Computed values

monoclinic Ag₁₀SbPS₈ (Cm, monoclinic), neutral missing silver atom (site 3 of 6), 40-atom supercell, referenced to the pure elements | r²SCAN | energy of formation: 0.50 eV
rhombohedral PdAu intermetallic (R3̄m, rhombohedral), neutral carbon interstitial, +0.75% biaxial strain in the (0001) plane (cubic {111}), 32-atom supercell, Pd-rich conditions | MACE-MPA-0 (machine-learned potential) | energy of formation: 2.02 eV
Ca2SnPCl3 (P4/mmm), neutral Cl vacancy (next to 2 Ca and 2 Sn), 28-atom cell, from the pure elements | PBE+D3(BJ) | energy of formation: 3.13 eV
ScCu2AlO4 (P-3m1), neutral O vacancy (next to 1 Cu and 3 Sc), 32-atom cell, from the pure elements | GGA-PBE | energy of formation: 5.39 eV
Sn3Ge3N8 (Pm), neutral Sn vacancy (site 1 of 3), 28-atom cell, from the pure elements | GGA-PBEsol | energy of formation: 8.33 eV
tetragonal ordered AlP₀.₅Sb₀.₅ (P4̄m2, tetragonal), neutral missing antimony atom, 32-atom supercell, referenced to the pure elements | SevenNet-0 (machine-learned potential) | energy of formation: 2.02 eV
Ti4InAlC2 (P-6m2), neutral Ti vacancy (site 2 of 2), 32-atom cell, from the pure elements | GGA-PBEsol (remark: doubtful: it includes the strain energy of another functional's geometry) | energy of formation: 5.43 eV
rhombohedral ordered In₀.₇₅Ga₀.₂₅P (R3m, rhombohedral), neutral missing indium atom (site 2 of 3), 32-atom supercell, referenced to the pure elements | PBEsol+D3 (remark: doubtful: it includes the strain energy of another functional's geometry) | energy of formation: 3.97 eV
tetragonal indium gallium aluminum nitride (InGaAl₂N₄) (P4̄2m, tetragonal), neutral aluminum-on-indium antisite, 32-atom supercell, referenced to the pure elements | revPBE (remark: doubtful: it includes the strain energy of another functional's geometry) | energy of formation: -3.28 eV
hexagonal calcium gallium germanide (CaGaGe) (P6₃/mmc, hexagonal), neutral germanium-on-gallium antisite, 36-atom supercell, referenced to the pure elements | GGA-PBEsol | energy of formation: 0.44 eV
trigonal titanium tantalum tungsten nitride (TiTaWN₃) (P3m1, trigonal), neutral missing titanium atom, 24-atom supercell, referenced to the pure elements | GGA-PBEsol | energy of formation: 3.28 eV
trigonal CdZn₂S₂Se (P3m1, trigonal), neutral missing selenium atom, 24-atom supercell, referenced to the pure elements | PET-OMat-S (machine-learned potential) | energy of formation: 3.39 eV
monoclinic yttrium tantalum niobium oxide (Y₂TaNbO₈) (C2, monoclinic), neutral niobium-on-yttrium antisite (site 2 of 2), 24-atom supercell, referenced to the pure elements | SevenNet-0 (machine-learned potential) | energy of formation: 5.36 eV
CuAu-I ordered InGaAs2 (P-4m2), neutral As vacancy, under +1.5% of biaxial strain in the (001) plane, 32-atom cell, from the pure elements | PBE+D3(BJ) (remark: doubtful: it includes the strain energy of another functional's geometry) | energy of formation: 2.83 eV
monoclinic tin germanide (Sn₅Ge₇) (C2, monoclinic), neutral germanium-on-tin antisite (site 2 of 3), 24-atom host supercell, Sn-rich regime | PET-MAD-S 1.6 (machine-learned potential) | energy of formation: -0.27 eV
Si2GeSn (P-4m2), neutral Si-on-Sn antisite, 32-atom cell, from the pure elements | PET-MAD-S 1.6 (machine-learned potential) | energy of formation: -0.31 eV
IrNi3Si4 (Pm), neutral Ir interstitial, 32-atom cell, from the pure elements | PET-OMAD-S (machine-learned potential) | energy of formation: 2.11 eV
1T-PtSe2 (P-3m1), neutral Li interstitial, under +2.4% of biaxial strain in the (0001) plane, 27-atom cell, Se-rich | optB88-vdW (remark: doubtful: it includes the strain energy of another functional's geometry) | energy of formation: -0.87 eV
rhombohedral potassium rubidium gold antimonide (KRb₂Au₃Sb₂) (R3̄m, rhombohedral), neutral rubidium-on-potassium antisite, 32-atom supercell, referenced to the pure elements | PBE+D3(BJ) (remark: doubtful: it includes the strain energy of another functional's geometry) | energy of formation: -0.19 eV
rhombohedral CoNi intermetallic (R3̄m, rhombohedral), neutral missing cobalt atom, 32-atom host supercell, Co-rich regime | PET-OMat-S (machine-learned potential) | energy of formation: 1.63 eV
C54 TiGe2 (Fddd), neutral Ge vacancy, 36-atom cell, Ti-rich | PET-OMat-S (machine-learned potential) | energy of formation: 0.80 eV
trigonal InGa₂SbBi₂ (P3m1, trigonal), neutral bismuth-on-indium antisite, 24-atom supercell, referenced to the pure elements | GGA-PBEsol | energy of formation: 1.03 eV
trigonal MgZnSSe (P3m1, trigonal), neutral missing selenium atom (site 4 of 4), 48-atom supercell, referenced to the pure elements | SevenNet-0+D3(BJ) (machine-learned potential) | energy of formation: 3.84 eV
IrTe2 (P-3m1), neutral Ir vacancy, 27-atom cell, Ir-rich | DFT-LDA (remark: doubtful: it includes the strain energy of another functional's geometry) | energy of formation: 1.05 eV
hexagonal NbWS₂Se₂ (P6̄m2, hexagonal), neutral niobium-on-tungsten antisite, 24-atom supercell, referenced to the pure elements | PET-MAD-S 1.6 (machine-learned potential) (remark: doubtful: it includes the strain energy of another functional's geometry) | energy of formation: -1.26 eV
hexagonal yttrium scandium aluminum oxide (Y₂ScAlO₆) (P6̄m2, hexagonal), neutral missing oxygen atom (next to 3 Sc), 30-atom supercell, referenced to the pure elements | SCAN (remark: doubtful: it includes the strain energy of another functional's geometry) | energy of formation: 6.80 eV
cubic cesium hexachlorogermanate (Cs₂GeCl₆) (Fm3̄m, cubic), neutral cesium interstitial, 36-atom supercell, referenced to the pure elements | optB86b-vdW (remark: doubtful: it includes the strain energy of another functional's geometry) | energy of formation: -0.11 eV
triclinic ordered Si₀.₅Ge₀.₅ (P1, triclinic), neutral missing germanium atom (site 6 of 6), 24-atom host supercell, Ge-rich regime | DFT-LDA (remark: doubtful: it includes the strain energy of another functional's geometry) | energy of formation: 2.68 eV
rhodochrosite (manganese(II) carbonate), neutral fluorine interstitial, 40-atom supercell, referenced to the pure elements | GGA-PBE | energy of formation: -0.79 eV
monoclinic AlB₅As₆ (Pm, monoclinic), neutral missing arsenic atom (site 4 of 6), 24-atom supercell, referenced to the pure elements | r²SCAN (remark: doubtful: it includes the strain energy of another functional's geometry) | energy of formation: 2.39 eV
ZrTiN2 (R-3m), neutral H interstitial, 32-atom cell, from the pure elements | PET-OMat-S (machine-learned potential) | energy of formation: 1.61 eV
trigonal titanium platinum selenide (TiPt₂Se₆) (P3̄m1, trigonal), neutral platinum-on-titanium antisite, 36-atom supercell, referenced to the pure elements | MACE-MPA-0 (machine-learned potential) (remark: doubtful: it includes the strain energy of another functional's geometry) | energy of formation: 2.69 eV